## BiSeBr (bismuth selenobromide), Sb dopant on a Se site (Sb_Se) in a sheet, 1 in every 12 substituted
LDA results
remark: doubtful
WF: 6.0 eV

## Zr4Sn2CN (P-3m1), (11-20) surface, 5.0 Å film
r2SCAN+rVV10+SOC results
WF: 3.3 eV

## Ti2O3 (titanium sesquioxide), thin (11-20)-oriented layer, approximately 8 Å thick, with S on the outermost O sites
v2-sregTM results
WF: 5.0 eV

## (010)-oriented orthorhombic Cu1 Rh5 Y6 surface (Cmmm), film thickness 21.5 Å
HISS results
WF: 3.4 eV

## FeCo2 (C2/m), (001) surface, 7.9 Å film
r2SCAN results
WF: 4.1 eV

## (010)-oriented orthorhombic Ba3 La1 O4 surface (Pmn21), film thickness 7.6 Å
LDA results
WF: 2.7 eV

## Cu1 Hf1 Sc1, thin (100)-oriented layer, approximately 8 Å thick, with Au on the outermost Cu sites
LDA results
remark: doubtful
WF: 3.8 eV

## (100)-oriented tetragonal Ag1 La1 Mg1 Si2 surface (I-4m2), film thickness 8.5 Å
LDA results
WF: 3.9 eV